Q: What does SOGGA give for IrInS (space group Pmn21) (remark: without LO-TO splitting)?
A: The highest Γ-point phonon frequency is 425 cm^-1.

Task: estimate the r²SCAN+SOC result for Ta2MoB4 (space group Immm).
Answer: volume 10.1 A^3/atom